At the r2SCAN level, a neutral Se vacancy (site 1 of 2) in La4SSe5 [Immm] (30-atom cell) (remark: doubtful: the moment doesn't fit the electron count, so bands are partly filled on this k-mesh) shows a net spin moment of the cell of 1.333 μB and a largest spin moment on one atom of 0.083 μB.